First-principles data

At the r²SCAN level, YSb3O9 [P21/m] (at 600 K) shows a wavenumber below which vibrational modes carry 50% of the heat current of 77 cm⁻¹ and a wavenumber below which vibrational modes carry 90% of the heat current of 181 cm⁻¹.
At the r²SCAN level, Ca6HfO8 [Fm-3m] (at 600 K) shows a wavenumber below which vibrational modes carry 50% of the heat current of 70 cm⁻¹ and a wavenumber below which vibrational modes carry 90% of the heat current of 217 cm⁻¹.
At the r²SCAN level, BaAlSiH [P3m1] (at 300 K) shows a wavenumber below which vibrational modes carry 50% of the heat current of 51 cm⁻¹ and a wavenumber below which vibrational modes carry 90% of the heat current of 201 cm⁻¹.
At the r²SCAN level, SrCdB2O5 [C2/c] (at 300 K) shows a wavenumber below which vibrational modes carry 50% of the heat current of 44 cm⁻¹ and a wavenumber below which vibrational modes carry 90% of the heat current of 116 cm⁻¹.
According to r²SCAN+U, inverse spinel NiGa2O4 [P4_122] (at 600 K) has a wavenumber below which vibrational modes carry 50% of the heat current of 69 cm⁻¹ and a wavenumber below which vibrational modes carry 90% of the heat current of 152 cm⁻¹.
At the r²SCAN level, SrDy2S4 [Pnma] (at 300 K) shows a wavenumber below which vibrational modes carry 50% of the heat current of 42 cm⁻¹ and a wavenumber below which vibrational modes carry 90% of the heat current of 104 cm⁻¹.
According to r²SCAN+rVV10, Ba4BiAsO [I4mm] (at 300 K) has a wavenumber below which vibrational modes carry 50% of the heat current of 27 cm⁻¹ and a wavenumber below which vibrational modes carry 90% of the heat current of 242 cm⁻¹.
At the r²SCAN+rVV10 level, CdBeTe2 [Pna2_1] (at 300 K) shows a wavenumber below which vibrational modes carry 50% of the heat current of 27 cm⁻¹ and a wavenumber below which vibrational modes carry 90% of the heat current of 84 cm⁻¹.
According to r²SCAN, Y2OS2 [P2_1/c] (at 300 K) has a wavenumber below which vibrational modes carry 50% of the heat current of 55 cm⁻¹ and a wavenumber below which vibrational modes carry 90% of the heat current of 163 cm⁻¹.
According to r²SCAN+rVV10, Mo2SeS3 [P-6m2] (at 300 K) has a wavenumber below which vibrational modes carry 50% of the heat current of 104 cm⁻¹ and a wavenumber below which vibrational modes carry 90% of the heat current of 161 cm⁻¹.
According to r²SCAN, Sr2ScGaS5 [Cmc2_1] (at 300 K) has a wavenumber below which vibrational modes carry 50% of the heat current of 47 cm⁻¹ and a wavenumber below which vibrational modes carry 90% of the heat current of 147 cm⁻¹.
At the r²SCAN+rVV10 level, BiIn2GaS6 [P21/m] (at 300 K) shows a wavenumber below which vibrational modes carry 50% of the heat current of 35 cm⁻¹ and a wavenumber below which vibrational modes carry 90% of the heat current of 117 cm⁻¹.